First-principles data

crystal & space group & functional & remark & lowest zone-center optical phonon frequency (negative if imaginary) [cm^-1] \\
\hline
YZrB4 & P6/mmm & DFT (PBEsol) & - & 196.6 \\
MnFeCoNi & P3m1 & DFT (PBEsol) & - & 134.5 \\
SrAg2Te2 & I4/mmm & PET-OMAD-S (machine-learned potential) & - & 67.29 \\
Y5Ru4Ga & P4/mmm & DFT (PBEsol) & - & 43.27 \\
Mg2AgInS4 & Cm & DFT (PBEsol) & - & 30.31 \\
CaMn4Ge6 & I-42m & r2SCAN meta-GGA & doubtful & 28.98 \\
Ca2Mg3Au2Ga & Cm & SevenNet-0 (machine-learned potential) & - & 44.55 \\
MgSn7O8 & Amm2 & SevenNet-0+D3(BJ) (machine-learned potential) & - & 63.53 \\